According to Boltzmann equation in r²SCAN+rVV10, orthorhombic ordered W<sub>0.5</sub>Mo<sub>0.5</sub>S<sub>2</sub> (Pmmn) (temperature: 300) has an average lattice thermal conductivity at 300 K (r2SCAN+rVV10) of 56.9 W/m-K, a κ<sub>lat</sub> along the lowest-conductivity axis (T = 300 K, BTE, r²SCAN) of 2.25 W/m-K, a ratio of maximum to minimum directional lattice thermal conductivity at 300 K from the Boltzmann transport equation with the r2SCAN functional of 42.50, a mean relative phonon linewidth at 300 K (BTE, r2SCAN) of 0.19 % and a relative coherence contribution to the lattice thermal conductivity at 300 K (BTE, r2SCAN) of 0.08 %.